single Al atom adsorbed on the H-passivated Si(100)-2×1 surface with one H per dimer atom; transition-state theory on PBEsol with r2SCAN+rVV10's prefactor (remark: the same calculation in r2SCAN+rVV10 missed its lab check on barriers); single-path hopping rate in the second most favorable direction at 25 °C: 3800 s⁻¹; single-path hopping rate in the second most favorable direction at 100 °C: 230000 s⁻¹; single-path hopping rate in the second most favorable direction at 250 °C: 2.4e+07 s⁻¹; single-path hopping rate in the second most favorable direction at 400 °C: 3.2e+08 s⁻¹
one adsorbed C atom on an W(100) substrate; transition-state theory on PBEsol with r2SCAN+rVV10's prefactor (remark: the same calculation in r2SCAN+rVV10 missed its lab check on barriers); single-path hopping rate in the second most favorable direction at 25 °C: 1.4e-23 s⁻¹; single-path hopping rate in the second most favorable direction at 100 °C: 2.2e-16 s⁻¹; single-path hopping rate in the second most favorable direction at 250 °C: 3.5e-08 s⁻¹; single-path hopping rate in the second most favorable direction at 400 °C: 0.0012 s⁻¹
one adsorbed Mn atom on the bare (10-10) surface of AlN; transition-state theory on PBEsol with r2SCAN+rVV10's prefactor (remark: the same calculation in r2SCAN+rVV10 missed its lab check on barriers; the prefactor is assumed, and may be tenfold off); single-path hopping rate in the second most favorable direction at 25 °C: 2.3e-12 s⁻¹; single-path hopping rate in the second most favorable direction at 100 °C: 1.6e-07 s⁻¹; single-path hopping rate in the second most favorable direction at 250 °C: 0.051 s⁻¹; single-path hopping rate in the second most favorable direction at 400 °C: 57 s⁻¹
one adsorbed Cu atom on an Ir(110) substrate; transition-state theory on r2SCAN+rVV10 with PBEsol's prefactor (remark: this method missed its lab check on barriers; the program warned about an electronic state; the slab's magnetism may be an artefact); single-path hopping rate in the second most favorable direction at 25 °C: 1.8e-09 s⁻¹; single-path hopping rate in the second most favorable direction at 100 °C: 3.4e-05 s⁻¹; single-path hopping rate in the second most favorable direction at 250 °C: 2.6 s⁻¹; single-path hopping rate in the second most favorable direction at 400 °C: 1300 s⁻¹
one adsorbed Pt atom on the bare (10-10) surface of GaN; transition-state theory on PBEsol with r2SCAN+rVV10's prefactor (remark: the same calculation in r2SCAN+rVV10 missed its lab check on barriers); single-path hopping rate in the second most favorable direction at 25 °C: 1e-12 s⁻¹; single-path hopping rate in the second most favorable direction at 100 °C: 8e-08 s⁻¹; single-path hopping rate in the second most favorable direction at 250 °C: 0.031 s⁻¹; single-path hopping rate in the second most favorable direction at 400 °C: 38 s⁻¹
one adsorbed Ru atom on an Cu(110) substrate; transition-state theory on r2SCAN+rVV10 (remark: this method missed its lab check on barriers; the adatom is metastable, as it's lower once it enters or rearranges the surface); single-path hopping rate in the second most favorable direction at 25 °C: 2.7e-20 s⁻¹; single-path hopping rate in the second most favorable direction at 100 °C: 7.9e-14 s⁻¹; single-path hopping rate in the second most favorable direction at 250 °C: 1.9e-06 s⁻¹; single-path hopping rate in the second most favorable direction at 400 °C: 0.024 s⁻¹
individual Pt adatom on the (110) face of platinum; transition-state theory on RPBE with PBEsol's prefactor (remark: the same calculation in r2SCAN+rVV10 missed its lab check on barriers); single-path hopping rate in the second most favorable direction at 25 °C: 1.2e-11 s⁻¹; single-path hopping rate in the second most favorable direction at 100 °C: 5.6e-07 s⁻¹; single-path hopping rate in the second most favorable direction at 250 °C: 0.12 s⁻¹; single-path hopping rate in the second most favorable direction at 400 °C: 110 s⁻¹
single Zn adatom on bare α-quartz SiO2(0001), closed by siloxane bridges; transition-state theory on r2SCAN+rVV10 (remark: this method missed its lab check on barriers; the prefactor is assumed, and may be tenfold off; only a scale, as the barrier is under 3 kT); single-path hopping rate in the second most favorable direction at 25 °C: 2.4e+12 s⁻¹; single-path hopping rate in the second most favorable direction at 100 °C: 3.7e+12 s⁻¹; single-path hopping rate in the second most favorable direction at 250 °C: 6.4e+12 s⁻¹; single-path hopping rate in the second most favorable direction at 400 °C: 9.3e+12 s⁻¹
one adsorbed Ir atom on an Co(10-10) substrate; transition-state theory on r2SCAN+rVV10 with RPBE's prefactor (remark: this method missed its lab check on barriers); single-path hopping rate in the second most favorable direction at 25 °C: 9.4e-13 s⁻¹; single-path hopping rate in the second most favorable direction at 100 °C: 6.7e-08 s⁻¹; single-path hopping rate in the second most favorable direction at 250 °C: 0.023 s⁻¹; single-path hopping rate in the second most favorable direction at 400 °C: 27 s⁻¹
individual Ni adatom on the (110) face of nickel; transition-state theory on RPBE (remark: the same calculation in r2SCAN+rVV10 missed its lab check on barriers); single-path hopping rate in the second most favorable direction at 25 °C: 9.7e-10 s⁻¹; single-path hopping rate in the second most favorable direction at 100 °C: 2e-05 s⁻¹; single-path hopping rate in the second most favorable direction at 250 °C: 1.6 s⁻¹; single-path hopping rate in the second most favorable direction at 400 °C: 860 s⁻¹
Cl/c-TaN(100) (single adatom, clean distorted surface); transition-state theory on RPBE with rev-vdW-DF2's prefactor (remark: the same calculation in r2SCAN+rVV10 missed its lab check on barriers; the program warned about an electronic state; a soft, vacancy-free slab, unlike the real crystal); single-path hopping rate in the second most favorable direction at 25 °C: 340 s⁻¹; single-path hopping rate in the second most favorable direction at 100 °C: 32000 s⁻¹; single-path hopping rate in the second most favorable direction at 250 °C: 5.7e+06 s⁻¹; single-path hopping rate in the second most favorable direction at 400 °C: 1e+08 s⁻¹
a single P adatom on bare InP(110); transition-state theory on r2SCAN+rVV10 (remark: this method missed its lab check on barriers); single-path hopping rate in the second most favorable direction at 25 °C: 0.0019 s⁻¹; single-path hopping rate in the second most favorable direction at 100 °C: 2.8 s⁻¹; single-path hopping rate in the second most favorable direction at 250 °C: 11000 s⁻¹; single-path hopping rate in the second most favorable direction at 400 °C: 1.1e+06 s⁻¹
one adsorbed Mo atom on an Ag(110) substrate; transition-state theory on RPBE with r2SCAN+rVV10's prefactor (remark: the same calculation in r2SCAN+rVV10 missed its lab check on barriers; the adatom is metastable, as it's lower once it enters or rearranges the surface); single-path hopping rate in the second most favorable direction at 25 °C: 0.00020 s⁻¹; single-path hopping rate in the second most favorable direction at 100 °C: 0.36 s⁻¹; single-path hopping rate in the second most favorable direction at 250 °C: 1900 s⁻¹; single-path hopping rate in the second most favorable direction at 400 °C: 210000 s⁻¹
a single Ru adatom on bare NiSi(010), in the setting Pnma, whose b is the shortest axis; transition-state theory on RPBE with r2SCAN+rVV10's prefactor (remark: the same calculation in r2SCAN+rVV10 missed its lab check on barriers; probably depends on the cell's size; the thin slab distorts; the surface is metastable, as it has a lower form); single-path hopping rate in the second most favorable direction at 25 °C: 3.9e-41 s⁻¹; single-path hopping rate in the second most favorable direction at 100 °C: 2.1e-30 s⁻¹; single-path hopping rate in the second most favorable direction at 250 °C: 3.7e-18 s⁻¹; single-path hopping rate in the second most favorable direction at 400 °C: 2.3e-11 s⁻¹
individual Mo adatom on the (211) face of molybdenum; transition-state theory on RPBE with r2SCAN+rVV10's prefactor (remark: the same calculation in r2SCAN+rVV10 missed its lab check on barriers); single-path hopping rate in the second most favorable direction at 25 °C: 9.3e-24 s⁻¹; single-path hopping rate in the second most favorable direction at 100 °C: 1.1e-16 s⁻¹; single-path hopping rate in the second most favorable direction at 250 °C: 1.4e-08 s⁻¹; single-path hopping rate in the second most favorable direction at 400 °C: 0.00042 s⁻¹
one Rh adatom on a bare (001)-oriented surface of the tetragonal W2N polymorph with the β-Mo2N crystal structure; transition-state theory on r2SCAN+rVV10 with rev-vdW-DF2's prefactor (remark: this method missed its lab check on barriers; the slab's magnetism may be an artefact; the surface is metastable, as it has a lower form); single-path hopping rate in the second most favorable direction at 25 °C: 3.4e-08 s⁻¹; single-path hopping rate in the second most favorable direction at 100 °C: 0.00028 s⁻¹; single-path hopping rate in the second most favorable direction at 250 °C: 8.2 s⁻¹; single-path hopping rate in the second most favorable direction at 400 °C: 2500 s⁻¹
a single Cu adatom on Ge(100)-(2×1), with one H on each dimer atom; transition-state theory on HSE06//r2SCAN+rVV10 with r2SCAN+rVV10's prefactor (remark: the same calculation in r2SCAN+rVV10 missed its lab check on barriers; the adatom is metastable, as it's lower once it enters or rearranges the surface); single-path hopping rate in the second most favorable direction at 25 °C: 4.1e+08 s⁻¹; single-path hopping rate in the second most favorable direction at 100 °C: 2.2e+09 s⁻¹; single-path hopping rate in the second most favorable direction at 250 °C: 1.5e+10 s⁻¹; single-path hopping rate in the second most favorable direction at 400 °C: 4.4e+10 s⁻¹
one adsorbed Al atom on the bare (110) surface of RuAl; transition-state theory on RPBE with rev-vdW-DF2's prefactor (remark: the same calculation in r2SCAN+rVV10 missed its lab check on barriers); single-path hopping rate in the second most favorable direction at 25 °C: 0.0056 s⁻¹; single-path hopping rate in the second most favorable direction at 100 °C: 6.2 s⁻¹; single-path hopping rate in the second most favorable direction at 250 °C: 18000 s⁻¹; single-path hopping rate in the second most favorable direction at 400 °C: 1.6e+06 s⁻¹
individual Rh adatom on the (110) face of rhodium; transition-state theory on RPBE with PBEsol's prefactor (remark: the same calculation in r2SCAN+rVV10 missed its lab check on barriers; functionals disagree on its spin); single-path hopping rate in the second most favorable direction at 25 °C: 1.2e-10 s⁻¹; single-path hopping rate in the second most favorable direction at 100 °C: 3.4e-06 s⁻¹; single-path hopping rate in the second most favorable direction at 250 °C: 0.39 s⁻¹; single-path hopping rate in the second most favorable direction at 400 °C: 250 s⁻¹
one adsorbed Cu atom on the bare (110) surface of InAs; transition-state theory on rev-vdW-DF2 with r2SCAN+rVV10's prefactor (remark: the same calculation in r2SCAN+rVV10 missed its lab check on barriers; the adatom is metastable, as it's lower once it enters or rearranges the surface); single-path hopping rate in the second most favorable direction at 25 °C: 0.0057 s⁻¹; single-path hopping rate in the second most favorable direction at 100 °C: 4.7 s⁻¹; single-path hopping rate in the second most favorable direction at 250 °C: 9800 s⁻¹; single-path hopping rate in the second most favorable direction at 400 °C: 680000 s⁻¹
one platinum atom adsorbed on the bare (001) face of β-phase Mo2N; transition-state theory on RPBE with rev-vdW-DF2's prefactor (remark: the same calculation in r2SCAN+rVV10 missed its lab check on barriers); single-path hopping rate in the second most favorable direction at 25 °C: 3e-15 s⁻¹; single-path hopping rate in the second most favorable direction at 100 °C: 8.5e-10 s⁻¹; single-path hopping rate in the second most favorable direction at 250 °C: 0.0014 s⁻¹; single-path hopping rate in the second most favorable direction at 400 °C: 3.8 s⁻¹
a single Rh adatom on Ru(10-10); transition-state theory on PBEsol (remark: the same calculation in r2SCAN+rVV10 missed its lab check on barriers); single-path hopping rate in the second most favorable direction at 25 °C: 1.5e-11 s⁻¹; single-path hopping rate in the second most favorable direction at 100 °C: 6.7e-07 s⁻¹; single-path hopping rate in the second most favorable direction at 250 °C: 0.13 s⁻¹; single-path hopping rate in the second most favorable direction at 400 °C: 110 s⁻¹
a single Co adatom on bare GaAs(110); transition-state theory on rev-vdW-DF2 with r2SCAN+rVV10's prefactor (remark: the same calculation in r2SCAN+rVV10 missed its lab check on barriers; it lies within the top layers, so is no ordinary adatom; assumes that the spin changes freely along the path); single-path hopping rate in the second most favorable direction at 25 °C: 2.5e-17 s⁻¹; single-path hopping rate in the second most favorable direction at 100 °C: 1.9e-11 s⁻¹; single-path hopping rate in the second most favorable direction at 250 °C: 9.2e-05 s⁻¹; single-path hopping rate in the second most favorable direction at 400 °C: 0.48 s⁻¹
a single Cu adatom on bare RuO2(110); transition-state theory on rev-vdW-DF2 (remark: the same calculation in r2SCAN+rVV10 missed its lab check on barriers); single-path hopping rate in the second most favorable direction at 25 °C: 0.45 s⁻¹; single-path hopping rate in the second most favorable direction at 100 °C: 190 s⁻¹; single-path hopping rate in the second most favorable direction at 250 °C: 190000 s⁻¹; single-path hopping rate in the second most favorable direction at 400 °C: 8.6e+06 s⁻¹